crystal, system, functional, remark, result
bare W(110), "MoCl5 adsorbed on a full inhibitor layer of (dimethylamino)dimethyl(3,3,3-trifluoropropyl)silane (bound by SiMe2(C2H4CF3)(NMe2) → SiC6H13NF3* + CH3*; 1.3 per nm²), 1.48 nm² cell", r2SCAN+rVV10, "not checked against measurements; the inhibitors move aside, over an unknown barrier", molecular adsorption energy (negative if bound) -5.93 eV
"Mo (110), bare", "reaction Mo(CO)6 → Mo(CO)5* + CO* at a full inhibitor layer of butanethiol (bound by BuSH → C4H9S* + ½ H2; 5.9 per nm²), 1.54 nm² cell, gas at 10 Pa", transition-state theory on optB88-vdW//r2SCAN+rVV10, "not checked against measurements; a higher saddle may lie on the way; from a constrained structure, not a true saddle; the inhibitors move aside, over an unknown barrier; the top is only an upper limit; the top may be a constrained point on the way into the layer; with estimated vibrations", Arrhenius activation energy of the reaction from the adsorbed state (250 °C) 2.36 eV; log10 of the rate constant of the reaction from the adsorbed state in s⁻¹ (250 °C) -12.4; log10 of the reaction probability per collision (250 °C) -25.1
"amorphous MoO3 with 4.1 OH per nm² (a model of molybdenum's native oxide), carrying the product of MoOCl4 → MoOCl3* + Cl*", "H2 adsorbed, 1.46 nm² cell", HSE06-D3(BJ)//r2SCAN+rVV10, not checked against measurements; one patch of a glass that a learned potential made; the precursor's own reaction is doubtful, molecular adsorption energy (negative if bound) -0.04 eV
a-HfO2 with a surface OH coverage of 6.7 per nm², "reaction O-[C2H6ClSi]* + Hf(NMe2)4 → O-Hf(NMe2)3* + [C2H6ClSi]NMe2 (Hf(NMe2)4 = tetrakis(dimethylamido)hafnium) at a full inhibitor layer of dichlorodimethylsilane (bound by SiMe2Cl2 + H* → SiC2H6Cl* + HCl; 3.3 per nm²), 1.19 nm² cell", optB88-vdW//r2SCAN+rVV10, not checked against measurements; one patch of a glass that a learned potential made, reaction energy (from the separated reactants to the adsorbed products) 0.72 eV
a-SiO2 with a surface OH coverage of 4.1 per nm², "H2O adsorbed on a full inhibitor layer of butyl(dimethylamino)dimethylsilane (bound by SiMe2(nBu)(NMe2) + H* → SiC6H15* + C2H7N; 2.1 per nm²), 1.45 nm² cell", rev-vdW-DF2//r2SCAN+rVV10, r2SCAN+rVV10 missed its lab check on layers' densities and losses; one patch of a glass that a learned potential made; the slab has a lower form, molecular adsorption energy (negative if bound) -0.43 eV
amorphous Al2O3 surface with 7.2 F atoms per nm², "reaction MoCl5 → MoCl4* + Cl*, 1.11 nm² cell, gas at 10 Pa", transition-state theory on r2SCAN+rVV10, "this method missed its lab check on sticking probabilities; includes a rearrangement of the surface; one patch of a glass that a learned potential made; the adsorbed molecule has a nearly broken bond; the product can fall back, so it assumes a further step that takes 1 s; the saddle may be that of another motion; the slab has a lower form; with estimated vibrations", "log10 of the net rate per site in s⁻¹, ignoring competing reactions (150 °C) -5.3; log10 of the net rate per site in s⁻¹, ignoring competing reactions (250 °C) -4.5; log10 of the net rate per site in s⁻¹, ignoring competing reactions (350 °C) -5.5; log10 of the net rate per site in s⁻¹, ignoring competing reactions (450 °C) -6.7"
bare TiN(100) slab, "reaction [C6H6N]* + SiH3(NSi2H6) → NSi2H6* + [C6H6N]SiH3 at a full inhibitor layer of aniline (bound by aniline → C6H6N* + ½ H2; 4.5 per nm²), 1.78 nm² cell", rev-vdW-DF2//r2SCAN+rVV10, not checked against measurements; a higher saddle may lie on the way; other bonds change too; the top may be a constrained point on the way into the layer, transition-state energy (relative to the separated reactants) 2.65 eV
amorphous RuO2 film on Ru(0001) bearing 3.8 OH/nm² (model of the native oxide on Ru), "reaction RuCpEt(CO)2 → C9H9O2Ru* + H* (by C-H scission; RuCpEt(CO)2 = dicarbonyl(cyclopentadienyl)(ethyl)ruthenium), 1.57 nm² cell, gas at 10 Pa", transition-state theory on optB88-vdW//r2SCAN+rVV10, "r2SCAN+rVV10 missed its lab check on sticking probabilities; its electronic state is in doubt; one patch of a glass that a learned potential made; the product can fall back, so it assumes a further step that takes 1 s", "log10 of the net rate per site in s⁻¹, ignoring competing reactions (150 °C) 3.7; log10 of the net rate per site in s⁻¹, ignoring competing reactions (250 °C) 0.4; log10 of the net rate per site in s⁻¹, ignoring competing reactions (350 °C) -2.0; log10 of the net rate per site in s⁻¹, ignoring competing reactions (450 °C) -3.8"
a-Ta2O5 (4.7 OH nm⁻²) bearing O-Mo(C6H6)(C6H6·H)* from O-H* + Mo(C6H6)2 → O-Mo(C6H6)(C6H6·H)*, "H2 adsorbed, 1.27 nm² cell", transition-state theory on optB88-vdW//r2SCAN+rVV10, not checked against measurements; one patch of a glass that a learned potential made; the slab has a lower form, Arrhenius activation energy of molecular desorption (250 °C) 0.01 eV; log10 of the rate constant of molecular desorption in s⁻¹ (150 °C) 12.4; log10 of the rate constant of molecular desorption in s⁻¹ (250 °C) 12.5; log10 of the rate constant of molecular desorption in s⁻¹ (350 °C) 12.5; log10 of the rate constant of molecular desorption in s⁻¹ (450 °C) 12.4
"Cu (111), bare", "reaction [C6H6O3P]* + HfCl4 → Cl* + [C6H6O3P]HfCl3* at a full inhibitor layer of phenylphosphonic acid (bound by PhPO3H2 → PC6H6O3* + ½ H2; 4.7 per nm²), 1.48 nm² cell", rev-vdW-DF2//r2SCAN+rVV10, not checked against measurements; includes a rearrangement of the surface, reaction energy (from the separated reactants to the adsorbed products) 0.62 eV
bare c-TaN(100) (distorted), "reaction Hf(NMe2)4 → C8H23HfN4* + H* (by C-H scission, on the surface's metal atoms; Hf(NMe2)4 = tetrakis(dimethylamido)hafnium) at a full inhibitor layer of bis(dimethylamino)dimethylsilane (bound by SiMe2(NMe2)2 → SiC4H12N* + C2H6N*; 1.3 per nm²), 1.54 nm² cell, gas at 10 Pa", transition-state theory on r2SCAN+rVV10, not checked against measurements; its electronic state is in doubt; the ideal slab's distortion is peculiar to this cell; with estimated vibrations, log10 of the prefactor of the reaction from the adsorbed state in s⁻¹ (250 °C) 6.6
hydroxylated monoclinic ZrO2(-111) with 4.5 bridging OH nm⁻², "H2O adsorbed on a full inhibitor layer of ethanol (bound by EtOH + OH* → C2H5O* + H2O; 4.5 per nm²), 1.33 nm² cell, gas at 10 Pa", transition-state theory on optB88-vdW//r2SCAN+rVV10, r2SCAN+rVV10 missed its lab check on layers' densities and losses, "log10 of the equilibrium fractional coverage by the intact molecule, ignoring reactions (250 °C) -1.9"
"CoSi2(111) (bare, Si-Co-Si termination)", "HfCl4 adsorbed on a full inhibitor layer of butanethiol (bound by BuSH → C4H9S* + H*; 3.6 per nm²), less one molecule per cell,, 1.10 nm² cell", transition-state theory on optB88-vdW//r2SCAN+rVV10, not checked against measurements; with estimated vibrations, Arrhenius activation energy of molecular desorption (250 °C) 0.71 eV; log10 of the rate constant of molecular desorption in s⁻¹ (150 °C) 8.0; log10 of the rate constant of molecular desorption in s⁻¹ (250 °C) 9.6; log10 of the rate constant of molecular desorption in s⁻¹ (350 °C) 10.7
OH-covered wurtzite CoO(0001) (5.7 bridging OH/nm²) as a model for the native oxide on Co, "reaction C3H9OSi* + H* → C3H10OSi at a full inhibitor layer of (dimethylamino)trimethylsilane (bound by SiMe3(NMe2) + H* → SiC3H9* + C2H7N; 2.8 per nm²), 1.40 nm² cell", transition-state theory on r2SCAN+rVV10, this method missed its lab check on layers' densities and losses; the saddle may be that of another motion, Arrhenius activation energy of the forward reaction (250 °C) 1.41 eV; log10 of the prefactor of the forward reaction in s⁻¹ (250 °C) 13.6; log10 of the rate constant of the forward reaction in s⁻¹ (250 °C) 0.0; log10 of the reverse rate constant in s⁻¹ (250 °C) 12.3
bare Si0.5Ge0.5(100) in the p(2×2) buckled-dimer reconstruction, "Si3H8 adsorbed, 1.22 nm² cell", r2SCAN+rVV10, not checked against measurements; one random arrangement of the alloy, molecular adsorption energy (negative if bound) -0.77 eV
"Ru (0001), bare", "tetrakis(dimethylamido)hafnium adsorbed on a full inhibitor layer of phenol (bound by phenol → C6H5O* + ½ H2; 2.5 per nm²), less one molecule per cell,, 1.57 nm² cell", r2SCAN+rVV10, not checked against measurements, molecular adsorption energy (negative if bound) -1.14 eV
"Pt (111), bare", "reaction [C2H3O2]* + Ru(tmm)(CO)3 → [C2H3O2]Ru(tmm)(CO)2* + CO (Ru(tmm)(CO)3 = tricarbonyl(trimethylenemethane)ruthenium) at a full inhibitor layer of acetic acid (bound by AcOH → C2H3O2* + ½ H2; 7.2 per nm²), less one molecule per cell,, 1.67 nm² cell", optB88-vdW//r2SCAN+rVV10, not checked against measurements; an unconfirmed saddle, transition-state energy (relative to the separated reactants) 1.37 eV
"AlN(0001), with NH2 on three in four of the top Al atoms and NH3 on the rest, carrying the product of Mo(PhEt)2 → Mo(PhEt)* + PhEt", "H2 adsorbed, 1.00 nm² cell, gas at 10 Pa", transition-state theory on rev-vdW-DF2//r2SCAN+rVV10, not checked against measurements; its electronic state is in doubt; the polar slab has an unscreened field; the precursor's own reaction is doubtful, "log10 of the equilibrium fractional coverage by the intact molecule, ignoring reactions (250 °C) -7.0"
"Co (0001), bare", "reaction Ru(tmm)(CO)3 → C7H5O3Ru* + H* (by C-H scission; Ru(tmm)(CO)3 = tricarbonyl(trimethylenemethane)ruthenium) at a full inhibitor layer of butylphosphonic acid (bound by BuPO3H2 → PC4H10O3* + ½ H2; 5.4 per nm²), 1.47 nm² cell", rev-vdW-DF2//r2SCAN+rVV10, "not checked against measurements; from a constrained structure, not a true saddle; the inhibitors move aside, over an unknown barrier", "transition-state energy (relative to the separated reactants) 7.88 eV; activation barrier (from the adsorbed state) 8.17 eV; shift of the transition-state energy by the inhibitor (inhibited less uninhibited surface, each at its best site) 10.07 eV"
β-Si3N4(0001) surface terminated with 6.0 Si-H and 6.0 NH groups per nm², "reaction MoF6 → MoF5* + F* (opening one of the surface's Si-N bonds), 1.50 nm² cell", r2SCAN+rVV10, this method missed its lab check on barriers; the path was followed in a higher electronic state, transition-state energy (relative to the separated reactants) 1.37 eV
"pristine NiSi(010) in the Pnma setting, where b is the smallest lattice parameter", "tricarbonyl(trimethylenemethane)ruthenium adsorbed on a full inhibitor layer of butanethiol (bound by BuSH → C4H9S* + H*; 4.4 per nm²), 1.13 nm² cell, gas at 10 Pa", transition-state theory on optB88-vdW//r2SCAN+rVV10, not checked against measurements; the slab has a lower form; with estimated vibrations, "log10 of the equilibrium fractional coverage by the intact molecule, ignoring reactions (250 °C) -7.2"
"Ir (111), bare", "full inhibitor layer of butanethiol (bound by BuSH → C4H9S* + ½ H2), 1.59 nm² cell, 5.7 molecules per nm²", r2SCAN+rVV10, this method missed its lab check on layers' densities and losses, mean reaction energy per molecule -1.83 eV
"Rh (111), bare", "reaction Ru(EtCp)2 → Ru(EtCp)* + EtCp* (Ru(EtCp)2 = bis(ethylcyclopentadienyl)ruthenium), 0.99 nm² cell", rev-vdW-DF2//r2SCAN+rVV10, r2SCAN+rVV10 missed its lab check on barriers; a higher saddle may lie on the way; crowded by its periodic images; its electronic state is in doubt; r2SCAN+rVV10's magnetism here may be an artefact; the adsorbed molecule has a nearly broken bond, activation barrier (from the adsorbed state) 0.13 eV